First-principles data

orthorhombic RbKPtC₂ (Pnma, orthorhombic) was studied in r2SCAN+rVV10, where its magnetic moment equals 0.00 μB/atom. Within DFT (PBE), orthorhombic NdPt (Cmcm, orthorhombic) is found to have a shear modulus of 29.9 GPa and a Young's modulus of 81 GPa.